First-principles data

In experiments on Fe3O4 (Fd-3m), the ordered moment is 3.7 μB (powder, for Fe, 298 K, B (octahedral) site, room temperature uncertain). When Fe3O4 (iron oxide) [I4_1/amd] is calculated with DFT-PBE (remark: not the ground state), the largest spin moment on one atom is 3.876 μB.
When the (11-20) surface of MnZnOTe [P3m1] (7.8 Å film) is calculated with DFT-PBE, the largest spin moment on one atom is 4.396 μB.